{"formula": "Ti2W2CoAl7", "sg": "No. 44", "xc": "PBEsol+DMFT", "maximum long-time d-shell magnetic moment in the paramagnetic phase [Bohr magnetons]": 0.377, "maximum equal-time d-shell moment [Bohr magnetons]": 1.627, "quasiparticle mass enhancement factor m*/mb": 1.191}
{"formula": "Ag2GaBiGeO6", "sg": "No. 5", "xc": "DD-RSH-CAM", "theoretical electronic band gap [eV]": 4.16}
{"formula": "Au2Pb", "sg": "Fd-3m", "case": "-1% biaxial strain in the (001) plane", "xc": "PBEsol", "E_strain [meV per atom]": 1.781, "average in-plane stress (tensile positive) [GPa]": -1.323}
{"formula": "Pb2BO3Br", "sg": "No. 150", "xc": "PBEsol", "formation energy per atom [eV/atom]": -1.69}
{"formula": "CoIn8", "sg": "No. 189", "case": "-0.75% (0001) biaxial strain", "xc": "PBEsol", "D(E) averaged from about 0.2 eV below to about 0.2 eV above EF [states/eV per atom]": 0.443, "average in-plane stress (tensile positive) [GPa]": -0.518}
{"formula": "Mg4Pd3In", "sg": "No. 123", "xc": "r2SCAN", "D(E) averaged from about 0.2 eV below to about 0.2 eV above EF [states/eV per atom]": 0.320}
{"formula": "Zr4NO", "sg": "No. 65", "xc": "MACE-MPA-0 (machine-learned potential)", "cell volume per atom [A^3/atom]": 16.4}
{"formula": "ordered CdSiSb1.5P0.5", "sg": "No. 5", "xc": "PBEsol", "avg. NN distance at the Si site (4 neighbors) [angstrom]": 2.506}
{"formula": "Zr2SnSSe5", "sg": "No. 8", "xc": "r²SCAN+D3(BJ)", "formation energy per atom [eV/atom]": -1.18}
{"formula": "Sr3MnN3", "sg": "No. 63", "xc": "MACE-MPA-0 (machine-learned potential)", "formation energy per atom [eV/atom]": -0.73}
{"formula": "TiAu3", "sg": "Pmmn", "xc": "PET-OMat-S (machine-learned potential)", "remark": "without LO-TO splitting", "highest Γ-point phonon frequency [cm⁻¹]": 212}
{"formula": "TiAg", "sg": "R-3m", "xc": "HSE06", "theoretical electronic band gap [eV]": 0.00}